Bi₄SSe₅ (C2/m, monoclinic) | DFT-HSE06 | ΔE_f -0.31 eV atom⁻¹
Zn₃Se₂Te (I4̄m2, tetragonal) | vdW-DF-C09 | ΔE_f -0.47 eV atom⁻¹
LaAg₃Al₂ (P6/mmm, hexagonal) | GAM | ΔE_f -0.01 eV atom⁻¹
Mg₄STe₃ (R3m, rhombohedral) | DFT (LDA) (remark: doubtful: it includes the strain energy of another functional's geometry) | ΔE_f -0.96 eV atom⁻¹
In₅P₂AsSb₂ (R3m, rhombohedral) | DFT (LDA) (remark: doubtful: it includes the strain energy of another functional's geometry) | ΔE_f -0.11 eV atom⁻¹
InNbS₄ (P2/c, monoclinic) | MACE-MPA-0+D3(BJ) (machine-learned potential) | ΔE_f -0.72 eV atom⁻¹
VNi (P2/m, monoclinic) | SevenNet-l3i5 (machine-learned potential) | ΔE_f -0.16 eV atom⁻¹
K2CaCdBi2 (P-4m2) | DFT-r2SCAN | ΔE_f -0.70 eV atom⁻¹
SrAgGaGe₂ (I4̄m2, tetragonal) | DFT-HSE06 | ΔE_f -0.33 eV atom⁻¹
CaCd₂C₃N₆ (C2/m, monoclinic) | PET-OMAD-S (machine-learned potential) | ΔE_f -0.30 eV atom⁻¹
TiCr₃ (Immm, orthorhombic) | DFT-r2SCAN | ΔE_f 0.23 eV atom⁻¹
Sr₆PbO₈ (Fm3̄m, cubic) | MACE-MPA-0 (machine-learned potential) | ΔE_f -2.55 eV atom⁻¹
MgAl2Se4 (I-42m) | MACE-MPA-0+D3(BJ) (machine-learned potential) | ΔE_f -0.98 eV atom⁻¹
Ge₃Si₂ (I4₁/amd, tetragonal) | DFT-PBEsol | ΔE_f 0.01 eV atom⁻¹
V₂AgGa (P4/mmm, tetragonal) | MACE-MPA-0 (machine-learned potential) | ΔE_f 0.09 eV atom⁻¹
Zr₃Bi₂ (R3̄m, rhombohedral) | PET-OMat-S (machine-learned potential) | ΔE_f -0.26 eV atom⁻¹